Calculated properties

Bi2CoAlO6 [Pmm2, no. 25], neutral vacant O site (Va_O) (next to 2 Al), 30-site supercell | rev-vdW-DF2 (remark: not the ground state) | largest shift of a host atom: 0.978 Å